Task: estimate the PBE result for Sc3Fe4IrC2 (P4/mbm, tetragonal).
Answer: heat of formation -0.13 eV atom⁻¹

Q: What does LDA give for MgZnSe2 (R3m, rhombohedral)?
A: The heat of formation is -0.93 eV atom⁻¹.